With HSE06+D3, we obtain for MoSe₂ (space group P6₃/mmc, no. 194) a calculated VBM–CBM gap of 1.2 eV. Measurements on MoSe2 (P63/mmc) find a band gap of 1.06 eV (single crystal, indirect, photocurrent spectroscopy).

Calculations on Sr₃N₂ (space group Ia-3, no. 206) with r2SCANh yield a net spin moment of 0.0 μB per atom.

Calculations on L12 SnPt₃ with LDA yield a net spin moment of 0.0 μB per atom.

Calculations on interstitial H in MgHgZn2Se4 (space group I-42m) with r2SCAN+rVV10 (remark: may include the filling of a band) yield a single-atom hydrogen binding energy in the host of -1.92 eV.

Calculations on Cd2TeSe (space group P-4m2) with r²SCAN yield a shear modulus of 14 GPa and an E of 39 GPa.

Calculations on a zinc interstitial (Znᵢ) in rock-salt CaO with r2SCAN, against HSE06's band edges yield a deepest defect level measured from the nearest band edge of 0.76 eV.

With r²SCAN, we obtain for the (100) surface of Y4C3 (space group Pm-3m) a surface energy γ of 1.0 J/m².

Calculations on the (111) surface of Ta5Ga3 (space group I4/mcm) with r²SCAN yield a surface energy γ of 2.6 J/m².

With r²SCAN, we obtain for Au₄Mg₄Ba₅ (space group I4/m, no. 87) a shear modulus of 11 GPa and an E of 29 GPa.

Calculations on La2ZnIrO6 (space group P21/c) with r²SCAN yield a volume per atom of 13 Å³/atom.

Calculations on the SnZrCu₂ (10-10) surface (space group P6₃/mmc, no. 194) with r²SCAN yield an electron work function of 4.9 eV.

With r2SCAN+D4, we obtain for ZrTe₅ (space group Cmcm, no. 63) an interlayer sliding barrier of 2.95 meV/Å^2 and a sliding energy barrier (higher value if there are two interlayer gaps) of 2.95 meV/Å^2.

With r²SCAN, we obtain for half-Heusler CoNbSb a maximum local magnetic moment of 0.62 Bohr magnetons, a saturation magnetic polarisation Js of 0.22 T, an abs((N_↑ − N_↓)/(N_↑ + N_↓)) at EF of 92 % and an E(lowest non-FM order) − E(FM) of 21 meV per magnetic atom.

Calculations on ZnPd₁₅La₁₆Sb₃₂ (space group I-42m, no. 121) with r2SCAN+rVV10 yield a net spin moment of 0.0 μB per atom.

Calculations on the YS₂ (1 0 2) surface (space group P2₁/c, no. 14) with r²SCAN yield a surface energy γ of 0.7 J/m².

Calculations on Sn₂Mg₅K (space group Immm, no. 71) with r²SCAN yield a net spin moment of 0.0 μB per atom.